Calculated properties

Within r²SCAN, cleavage on the (11-20) plane of Y (P63/mmc) (cut between atomic planes 1.84 Å apart) (remark: a lower, probably false magnetic state was set aside) is found to have a decohesion stress at 1.05 Å opening without atomic relaxation of 9.17 GPa, a decohesion stress at 1.4 Å opening without atomic relaxation of 8.48 GPa, a decohesion stress at 1.9 Å opening without atomic relaxation of 6.79 GPa, a decohesion stress at 2.6 Å opening without atomic relaxation of 4.20 GPa and a decohesion stress at 3.6 Å opening without atomic relaxation of 1.68 GPa. Cleavage on the (101) plane of Ti2N (P42/mnm) (anti-rutile-type structure, cut between atomic planes 1.05 Å apart, with Ti outermost on both sides) was studied in r²SCAN (remark: r2SCAN probably overstates the clean faces' magnetism), where its decohesion stress at 0.15 Å opening without atomic relaxation equals 22.3 GPa, its decohesion stress at 0.3 Å opening without atomic relaxation equals 33.6 GPa, its decohesion stress at 0.45 Å opening without atomic relaxation equals 37.9 GPa, its decohesion stress at 0.53 Å opening without atomic relaxation equals 38.4 GPa, its decohesion stress at 0.6 Å opening without atomic relaxation equals 38.1 GPa and its decohesion stress at 0.8 Å opening without atomic relaxation equals 34.7 GPa. Within r²SCAN, cleavage along the (010) plane of iridium monosilicide (#62) (MnP prototype, lattice parameters b < a < c, cut across a 1.63 Å interplanar gap, each side ending in Ir and Si) (remark: r2SCAN probably overstates the clean faces' magnetism) is found to have a decohesion stress at 0.15 Å opening without atomic relaxation of 12.9 GPa, a decohesion stress at 0.3 Å opening without atomic relaxation of 21.5 GPa, a decohesion stress at 0.45 Å opening without atomic relaxation of 26.8 GPa, a decohesion stress at 0.6 Å opening without atomic relaxation of 29.4 GPa, a decohesion stress at 0.7 Å opening without atomic relaxation of 29.9 GPa and a decohesion stress at 0.8 Å opening without atomic relaxation of 29.5 GPa. (111) cleavage with Ru replacing Co atoms at the fracture plane in cobalt disilicide (#225) (C1 fluorite type, Ru density 2.05 nm⁻² (1/4 planar primitive cells), cell kept neutral, split between atomic planes 1.53 Å apart, Si as the outermost layer on each side) was studied in r²SCAN, where its decohesion stress at 2.2 Å opening without atomic relaxation equals 2.16 GPa. Cleavage through a sheet of Cl on N sites in the (100) plane of TiN (Fm-3m) (2.79 Cl per nm² or 1 per 4 primitive cells of the plane, neutral cell, cut between atomic planes 2.12 Å apart, with Ti and N outermost on both sides) was studied in r²SCAN, where its decohesion stress at 2.2 Å opening without atomic relaxation equals 2.39 GPa. Within r²SCAN, cleavage through a sheet of Al on Cu sites in the (111) plane of Cu (Fm-3m) (2.01 Al per nm² or 1 per 9 primitive cells of the plane, neutral cell, cut between atomic planes 2.06 Å apart) is found to have a decohesion stress at 0.25 Å opening without atomic relaxation of 18.6 GPa, a decohesion stress at 0.45 Å opening without atomic relaxation of 22.0 GPa, a decohesion stress at 0.65 Å opening without atomic relaxation of 21.0 GPa, a decohesion stress at 0.9 Å opening without atomic relaxation of 17.5 GPa, a decohesion stress at 1.4 Å opening without atomic relaxation of 10.4 GPa and a decohesion stress at 2.2 Å opening without atomic relaxation of 3.85 GPa.